Task: estimate the r2SCAN result for the (001) surface of Co5Al4Si (space group P4/mmm) (ending in half a plane of Si over Co).
Answer: workfunction 4.71 eV

Task: estimate the r2SCAN result for the (311) surface of TmIr2 (space group Fd-3m) (ending in half a plane of Ir over Tm).
Answer: Ir surface-atom displacement along the outward normal, referenced to the slab center -0.32 angstrom